Task: estimate the DFT-r2SCAN result for Ag6Al2Ga3 (R-3m, No. 166).
Answer: N(EF) 0.32 per eV per atom

Q: What does r2SCAN+rVV10 give for Ag2InSSe2 (Cc, No. 9)?
A: The N(EF) is 0.53 per eV per atom.

Q: What does DFT-r2SCAN give for InSr2Zn5 (Cmcm, No. 63)?
A: The N(EF) is 0.54 per eV per atom.

Q: What does DFT-r2SCAN give for AmO10Th4 (I4/mmm, No. 139)?
A: The N(EF) is 0.11 per eV per atom.

Q: What does DFT-r2SCAN give for Ca3Ga2Zn3 (Cmcm, No. 63)?
A: The N(EF) is 0.51 per eV per atom.

Task: estimate the DFT-r2SCAN result for GeMnTm (Pnma, No. 62).
Answer: N(EF) 0.56 per eV per atom

Task: estimate the DFT-r2SCAN result for YPdAuSi2 (I-4m2).
Answer: N(EF) 0.29 per eV per atom

Q: What does r2SCAN+rVV10 give for Hg3TeSe2 (Cc)?
A: The N(EF) is 0.006 per eV per atom.